{"compound": "Cd1 Te2 Zn1 (112̄0) surface", "space_group": "No. 160", "system": "d_slab = 9.0 Å", "method": "r²SCAN", "calculated smallest direct gap [eV]": 1.944}
{"compound": "In", "space_group": "Fm-3m", "system": "(001) surface, 21.6 Å film", "method": "PBEsol", "remark": "doubtful: it includes the strain energy of another functional's geometry", "surface energy [J/m²]": 0.47, "experiment": "In (phase not stated): mean surface energy = 0.674 J/m² (high temperature, printed temperature unit doubtful)"}
{"compound": "Au1 Pt1 (110) surface", "space_group": "No. 123", "system": "d_slab = 5.9 Å", "method": "PBEsol", "work function [eV]": 5.66}
{"compound": "Hf2 In1 O7 Y1", "space_group": "No. 5", "method": "PBEsol", "density [g/cm³]": 6.591, "mean distance to the nearest neighbour [Å]": 2.000, "lattice constant a [Å]": 6.785, "lattice constant b [Å]": 9.219, "lattice constant c [Å]": 5.485, "β of the conventional cell [°]": 98.92}
{"compound": "hexagonal NbSi₂ (0001) surface", "system": "d_slab = 8.8 Å", "method": "PET-OMAD-S (machine-learned potential)", "surface energy [J/m²]": 2.13}
{"compound": "Pb1 Si3", "space_group": "No. 160", "method": "PBEsol", "lattice constant a [Å]": 4.074, "lattice constant c [Å]": 20.23}
{"compound": "In1 Te1", "system": "2D sheet", "method": "LDA", "ionization potential [eV]": 5.51}
{"compound": "cadmoselite (CdSe)", "system": "(101̄0) slab, d_slab = 11.2 Å", "method": "PBE+D3(BJ)", "electron affinity [eV]": 4.46, "experiment": "CdSe (hexagonal, P63mc): electron affinity = 4.95 eV"}